{"compound": "TaGe2", "space_group": "#180", "system": "r2SCAN lattice parameters and atomic positions", "method": "r2SCAN with spin–orbit coupling", "Fermi velocity averaged over the Fermi surface [×10⁵ m/s]": 5.25}
{"compound": "Fe2P-type Pd2Si", "system": "r2SCAN lattice parameters and atomic positions", "method": "HSE06 hybrid DFT", "Fermi velocity averaged over the Fermi surface [×10⁵ m/s]": 9.09}
{"compound": "CrB-type SrGe", "space_group": "#63", "system": "r2SCAN-relaxed structure, c < a < b", "method": "GGA-PBEsol", "Fermi velocity averaged over the Fermi surface [×10⁵ m/s]": 5.28}
{"compound": "Ba3Ga2Al3", "space_group": "#194", "system": "r2SCAN lattice parameters and atomic positions", "method": "HSE06 hybrid DFT", "Fermi velocity averaged over the Fermi surface [×10⁵ m/s]": 5.01}